Within HSE06 on r2SCAN geometries, an O atom (bonded to 1 In and 2 Ga; 3.13 Å from the defect) at interstitial H (charge +1; as a hydroxyl; nearest metals Ga at 2.5 Å, Ga at 2.6 Å, In at 2.7 Å, Ga at 3.2 Å and Ga at 3.4 Å) in amorphous InGaO_x (In/Ga = 1/5) (remark: such values missed their lab check; a learned potential made the glass; includes a lasting rearrangement of the glass) is found to have a C_Q(¹⁷O) of 6.72 MHz.

Within DFT (r2SCAN), an O atom (bonded to 1 In and 2 Zn; 1.99 Å from the defect) at interstitial H (charge -1; as a hydroxyl; nearest metals Zn at 2.4 Å, Zn at 2.6 Å, In at 2.7 Å, In at 2.8 Å and In at 2.8 Å) in amorphous InZnO_x (In/Zn = 2/1) (remark: such values missed their lab check; a learned potential made the glass; it may ionize in a larger cell; metals trap two of the electrons, and in HSE06 such forms are almost never as stable as charge +1) is found to have a C_Q(¹⁷O) of -5.09 MHz and an asymmetry ηQ of the quadrupole coupling tensor of 0.61.

An O atom (bonded to 1 In and 2 Ga; 3.29 Å from the defect) at an O vacancy (charge +2; the missing O was bonded to 2 In and 2 Ga; nearest metals Ga at 2.4 Å, In at 2.5 Å, Ga at 2.6 Å, In at 2.9 Å and In at 3.6 Å) in amorphous phase of In-Ga-Zn-O with 2:3:1 cation stoichiometry was studied in DFT (r2SCAN) (remark: such values missed their lab check; a learned potential made the glass), where its C_Q(¹⁷O) equals 6.62 MHz and its asymmetry ηQ of the quadrupole coupling tensor equals 0.25.

An O atom (bonded to 3 In; 3.91 Å from the defect) at interstitial H (charge -1; as a hydroxyl; nearest metals In at 2.6 Å, In at 2.7 Å, In at 2.8 Å, In at 3.5 Å and In at 3.6 Å) in In2O3 with an amorphous structure was studied in HSE06 on r2SCAN geometries (remark: such values missed their lab check; a learned potential made the glass; the structure isn't a minimum in HSE06; it may ionize in a larger cell; metals trap two of the electrons, and in HSE06 such forms are almost never as stable as charge +1; includes a lasting rearrangement of the glass), where its C_Q(¹⁷O) equals 5.96 MHz.

Within HSE06 on r2SCAN geometries, an O atom (bonded to 2 Ga and 1 Zn at 1.87 to 2.01 Å) in amorphous Ga-Zn oxide (Ga:Zn = 1:1) (defect-free, quenched sample 8) (remark: such values missed their lab check; a learned potential made the glass) is found to have a C_Q(¹⁷O) of -3.15 MHz.

Within LAK on r2SCAN geometries, an O atom (bonded to 1 In and 2 Ga; 3.06 Å from the defect) at interstitial H (charge +1; as a hydroxyl; nearest metals Ga at 2.4 Å, Ga at 2.5 Å, In at 2.6 Å, Ga at 2.9 Å and In at 3.3 Å) in amorphous In-Ga oxide (In:Ga = 1:2) (remark: such values missed their lab check; a learned potential made the glass; includes a lasting rearrangement of the glass) is found to have a C_Q(¹⁷O) of 3.94 MHz.

An O atom (bonded to 1 In, 1 Ga and 1 Zn; 2.91 Å from the defect) at an O vacancy holding one H (charge -1; as H on metal; the missing O was bonded to 3 Ga; nearest metals Ga at 1.7 Å, Ga at 1.7 Å, Ga at 1.7 Å, Ga at 3.5 Å and Ga at 3.7 Å) in amorphous phase of In-Ga-Zn-O with 1:4:1 cation stoichiometry was studied in DFT (r2SCAN) (remark: such values missed their lab check; a learned potential made the glass; metals trap two of the electrons, and in HSE06 such forms are almost never as stable as charge +1; the sign means little, as η is near 1), where its C_Q(¹⁷O) equals -4.58 MHz and its asymmetry ηQ of the quadrupole coupling tensor equals 0.96.

Within HSE06 on r2SCAN geometries, an O atom (bonded to 1 Ga and 2 Zn at 1.82 to 2.10 Å) in amorphous GaZnO_x (Ga/Zn = 2/1) (non-defective cell, melt-quench realization 5) (remark: such values missed their lab check; a learned potential made the glass; the sign means little, as η is near 1) is found to have a C_Q(¹⁷O) of -5.03 MHz.

An O atom (bonded to 2 Ga and 1 Zn at 1.86 to 1.94 Å) in amorphous GaZnO_x (Ga/Zn = 1/2) (non-defective cell, melt-quench realization 6) was studied in DFT (r2SCAN) (remark: such values missed their lab check; a learned potential made the glass), where its C_Q(¹⁷O) equals 4.96 MHz and its asymmetry ηQ of the quadrupole coupling tensor equals 0.41.

An O atom (bonded to 1 Ga and 2 Zn; 2.62 Å from the defect) at an O vacancy (charge 0; the missing O was bonded to 1 Ga and 3 Zn; nearest metals Ga at 1.5 Å, Zn at 1.6 Å, Zn at 2.7 Å, Zn at 2.8 Å and Zn at 3.1 Å) in amorphous GaZnO_x (Ga/Zn = 1/5) was studied in LAK on r2SCAN geometries (remark: such values missed their lab check; a learned potential made the glass), where its C_Q(¹⁷O) equals 4.19 MHz.

An O atom (bonded to 3 Ga; 3.92 Å from the defect) at an O vacancy holding one H (charge +1; as H on metal; the missing O was bonded to 3 Ga; nearest metals Ga at 1.8 Å, Ga at 2.2 Å, Ga at 2.3 Å, Ga at 3.1 Å and Ga at 3.6 Å) in Ga2O3 with an amorphous structure was studied in LAK on r2SCAN geometries (remark: such values missed their lab check; a learned potential made the glass), where its C_Q(¹⁷O) equals 5.04 MHz.

Within LAK on r2SCAN geometries, an O atom (bonded to 1 In and 2 Ga; 2.57 Å from the defect) at an O vacancy holding one H (charge -1; as H on metal; the missing O was bonded to 3 In and 1 Ga; nearest metals In at 1.6 Å, Ga at 1.7 Å, In at 2.4 Å, In at 2.4 Å and Ga at 3.6 Å) in amorphous In-Ga oxide (In:Ga = 1:1) (remark: such values missed their lab check; a learned potential made the glass; metals trap two of the electrons, and in HSE06 such forms are almost never as stable as charge +1) is found to have a C_Q(¹⁷O) of 3.81 MHz.

Within LAK on r2SCAN geometries, an O atom (neighbours In at 2.05 Å (which has 5 O), Zn at 2.07 Å (5 O), In at 2.07 Å (6 O), Zn at 2.31 Å (4 O); 2.65 Å from the defect) at interstitial H (charge -1; as H on metal; nearest metals Zn at 1.7 Å, Zn at 1.8 Å, In at 2.9 Å, Zn at 3.0 Å and Zn at 3.2 Å) in amorphous InZnO_x (In/Zn = 1/2) (remark: such values missed their lab check; a learned potential made the glass; usually not the lowest form at this charge) is found to have a C_Q(¹⁷O) of -2.22 MHz and an asymmetry ηQ of the quadrupole coupling tensor of 0.83.

Within LAK on r2SCAN geometries, an O atom (bonded to 3 In; 3.75 Å from the defect) at interstitial H (charge -1; as H on metal; nearest metals In at 1.8 Å, In at 2.1 Å, In at 2.8 Å, In at 3.1 Å and In at 3.2 Å) in amorphous InZnO_x (In/Zn = 5/1) (remark: such values missed their lab check; a learned potential made the glass; usually not the lowest form at this charge) is found to have a C_Q(¹⁷O) of 4.41 MHz.

An O atom (neighbours Zn at 1.96 Å (which has 4 O), Zn at 1.96 Å (4 O), Zn at 1.98 Å (4 O), In at 2.14 Å (6 O); 2.92 Å from the defect) at an O vacancy holding one H (charge -1; as H on metal; the missing O was bonded to 2 In and 2 Zn; nearest metals Zn at 1.7 Å, Zn at 1.9 Å, In at 2.4 Å, Zn at 2.5 Å and Ga at 3.2 Å) in amorphous phase of In-Ga-Zn-O with 3:1:1 cation stoichiometry was studied in DFT (r2SCAN) (remark: such values missed their lab check; a learned potential made the glass; it may ionize in a larger cell; metals trap two of the electrons, and in HSE06 such forms are almost never as stable as charge +1; includes a lasting rearrangement of the glass), where its C_Q(¹⁷O) equals 2.97 MHz and its asymmetry ηQ of the quadrupole coupling tensor equals 0.17.

An O atom (bonded to 3 In; 2.56 Å from the defect) at interstitial H (charge -1; as H on metal; nearest metals Zn at 1.7 Å, Zn at 1.7 Å, In at 3.2 Å, In at 3.2 Å and Zn at 3.5 Å) in amorphous phase of In-Ga-Zn-O with 2:1:2 cation stoichiometry was studied in HSE06 on r2SCAN geometries (remark: such values missed their lab check; a learned potential made the glass; usually not the lowest form at this charge), where its C_Q(¹⁷O) equals 5.99 MHz.